Calculated properties

[HSE] Si2N2O (space group Cmc21), Sn on Si's site, in its lowest form at each charge (remark: a doubtful state; not checked against measurements): relaxation volume of the defect with charge -2, electron chemical potential at the VBM = 17.1 Å3, Ω_rel for q = -2 with E_F at the conduction-band minimum = -1.4 Å3, strain derivative of the defect formation energy, dE_f/dε, for biaxial tension in the (001) plane, q = -2, E_F at the VBM = -232 meV/%, strain derivative of the defect formation energy under uniaxial tension along [100], charge state -2, Fermi level at the VBM = -110 meV/%
[ωB97X-D3(BJ)] intermediate of the gas-phase reaction SiCl3(CH2CH2CH3) + Si(NH2)4 → SiCl2(NH2)(CH2CH2CH3) + SiCl(NH2)3, singlet, whose only reacting bonds are the old Si-N and the new Si-N, off the path; second reactant: a molecular model of an amino group; surface modeled: silicon nitride: Si–Cl distance (bond formed in the reaction) = 3.38 Å, Mayer bond order of the new Si–Cl bond made by the reaction = 0.10
[r2SCAN+rVV10] NH2 adsorbed on bare Ta(110), coverage 0.81 per nm², intact: minimum N-Ta distance between adsorbate N and surface Ta = 2.24 Å, maximum adsorption-induced N–H bond length change = -0.003 Å
[r²SCAN] HF-modified Si(100) (6.8 HF nm⁻² added to the bare p(2×2) buckled-dimer surface), recoil ejection of F from the surface, outermost F atom with 1 F-Si bond to the surface, recoil along the outward surface normal, 1.18 nm² cell, 0 K (remark: this method missed its lab check on differences between elements' cohesive energies): single-point removal energy of neutral F with no geometry optimization = 6.73 eV